Computed values

r2SCAN molecular dynamics gives the recoil ejection of Hf from the surface of pristine amorphous HfO2 surface (Hf bonded to 5 O atoms of the slab and 1.85 Å lower than the highest atom, initial velocity along the outward normal, 1.19 nm² supercell, T = 0 K) (remark: not checked against measurements; a learned potential made the glass) an outward kinetic energy left to the HfO2 once it has escaped (estimated after a recoil of 21.9 eV) of 2.06 eV, an outward kinetic energy left to the HfO2 once it has escaped (estimated after a recoil of 26.53 eV) of 4.83 eV and an outward kinetic energy left to the HfO2 once it has escaped (estimated after a recoil of 33.01 eV) of 8.23 eV.